At the DFT-LDA level, cadmium metagermanate (R-3c, #167) (at 20 GPa) shows a hole conductivity effective mass (directional harmonic mean) of 1.847 m_0.